First-principles data

According to DFT-r2SCAN, ordered PtSi₀.₂₅Ge₀.₇₅ in Cm, no. 8 has a mean distance from the Pt site to its 4 nearest neighbours of 2.541 Å.